Simulation summary

- amorphous In-Ga-Zn-O (In:Ga:Zn = 2:3:1), O atom (bonded to 1 In and 2 Ga; 2.86 Å from the defect) at interstitial H (charge -1; as a hydroxyl; nearest metals Ga at 2.5 Å, Ga at 2.6 Å, Ga at 2.6 Å, In at 2.9 Å and In at 2.9 Å): r2SCAN (remark: not checked against measurements; a learned potential made the glass; it may ionize in a larger cell; metals trap two of the electrons, and in HSE06 such forms are almost never as stable as charge +1; without the cell's charged background, about 0.2 eV higher per unit of positive charge; with the core hole its sign may differ) initial-state chemical shift of the O 1s binding energy from its mean in the defect-free film -0.15 eV, O 1s binding energy shift without final-state effects, relative to the same atom in the absence of the defect -0.42 eV
- AlN(0001), with NH2 on three in four of the top Al atoms and NH3 on the rest, C atom (in C4HF5; bonded to H and 2 C) of reacted hexafluorobutadiene (split into C4HF5 (with H from the slab, on N) and F (with no bond to the surface)), coverage 1.00 per nm²: HSE06 ΔSCF on r2SCAN+rVV10 geometries (remark: not checked against measurements; the slab has an unscreened polarization field; other products may be lower) core-level C 1s binding-energy shift (relative to C bonded to 2 C and F in gaseous C4F6) -5.48 eV
- lutetium-doped Hf0.5Zr0.5O2 in the polar Pca2_1 phase, Lu on 6.25% of cation sites with compensating V_O on 1.56% of O sites, (111) epitaxial film, +2% biaxial strain, alloy modeled by one Hf15Zr15Lu2O63 SQS: r2SCAN+rVV10 CN_eff(O) 3.4, average length of bonds to O 2.149 angstrom
- amorphous InGaZnO4 quenched at 270 K/ps, O atom (bonded to 1 In and 2 Ga; to 2 In and 2 Ga without the defect; 3.88 Å from the defect) at an O vacancy holding one H (charge -1; as H on metal; the missing O was bonded to 1 In, 1 Ga and 2 Zn; nearest metals Ga at 1.9 Å, Zn at 2.4 Å, Zn at 2.5 Å, In at 2.9 Å and Ga at 3.4 Å): r2SCAN (remark: not checked against measurements; a learned potential made the glass; it may ionize in a larger cell; metals trap two of the electrons, and in HSE06 such forms are almost never as stable as charge +1; without the cell's charged background, about 0.2 eV higher per unit of positive charge; with the core hole its sign may differ) initial-state chemical shift of the O 1s binding energy from its mean in the defect-free film 0.14 eV, O 1s binding energy shift without final-state effects, relative to the same atom in the absence of the defect 0.21 eV
- C at the Σ9 (221)[1-10] symmetric tilt grain boundary in bcc Mo, one solute atom per 0.89 nm²: r2SCAN (remark: this method missed its lab check) segregation energy at the most stable site, relative to an interstitial site in bulk Mo (negative = favorable segregation) -2.23 eV
- SiO2 on (001) silicon (model 2), Si atom (bonded to 1 O at 1.66 Å and 3 Si at 2.33 to 2.47 Å; 1.4 Å from the defect's centre; 0.3 Å into the amorphous SiO2 from the interface) at an O vacancy (charge 0; 1.4 Å into the amorphous SiO2 from the interface) in a stack: HSE06 (remark: one small model of the interface) ground-state intrinsic atomic orbital charge q_IAO of Si 0.44 e
- CoCl2* + H* -> CoCl* + HCl* on Co/Si-terminated CoSi2 (110): rev-vdW-DF2 (remark: this method missed its lab check) ΔE‡ from the separately adsorbed reactants 1.70 eV
- one added water molecule (whole or as two hydroxyls) in amorphous Ga-Zn oxide (Ga:Zn = 1:1), at a site beside a void where it rests at charge 0 as two hydroxyls, with O bonded to Zn at 1.93 Å, Zn at 2.00 Å, Zn at 2.10 Å, and O bonded to Zn at 1.90 Å, Fermi level at the conduction band minimum, against water vapour: DD-PBE0 (remark: a learned potential made the glass; not checked against measurements, and a related check on crystals missed; without dispersion; one site in one model) charged-state formation energy (q = 0) -0.54 eV
- Mo(CO)6 adsorbed on the silicon-terminated (112) face of tetragonal MoSi2 already covered with 19.4 molybdenum atoms per square nanometer, A = 1.65 nm²: RPBE//rev-vdW-DF2 (remark: the same calculation in rev-vdW-DF2 missed its lab check on clean surfaces; an adsorbed state may be short-lived) ΔE_ads (negative for stable adsorption) -2.45 eV
- wet-etch step in which aqueous HF2⁻ breaks the Si-Ge bond of the SiGe cluster model SiHF2-GeH3, 3 added explicit waters, c(etchant) = 1 mol/L, along the associative path: ωB97M-V/SMD//B3LYP-D4 (remark: this method missed its lab check) electronic energy of the third intermediate relative to the separated reactants (with the bond broken and a new group on the center) -64.1 kJ/mol, electronic energy of the fourth transition state (hydrogen transfer) relative to the isolated reactants -63.1 kJ mol⁻¹, electronic energy change from the isolated reactants to the product complex -183.6 kJ mol⁻¹
- NiAl(110) (clean surface), N atom (bonded to 2 C and Sn, and to Al of the surface; N-C 1.47 Å, N-Sn 2.45 Å, N-surface Al 1.98 Å; one of 2 alike) of intact adsorbed Sn(NMe2)4, adsorbate coverage of 1.08 per nm²: r2SCAN ΔSCF on r2SCAN+rVV10 geometries (remark: not checked against measurements; partly dissociated, with a bond stretched by over 18%) N 1s core-level shift (CLS) from N bonded to 2 C and one Sn in the isolated Sn(NMe2)4 molecule, aligned to the vacuum level by adding the adsorbate-free slab's work function -0.66 eV, N 1s core-level shift excluding final-state screening (vs. N coordinated to 2 C and one Sn in Sn(NMe2)4 gas, adsorbate-free substrate work function added) 1.53 eV, final-state (screening) part of the N 1s shift (relative to N bonded to 2 C and Sn in gaseous Sn(NMe2)4, after adding the adsorbate-free surface's work function) -2.19 eV
- SiH4* → SiH3* + H* on Si-terminated C54-TiSi2(111) (8.8 preadsorbed Si/nm²), A = 1.36 nm²: rev-vdW-DF2 (remark: not checked against measurements) reaction energy for separately adsorbed reactants and products -0.55 eV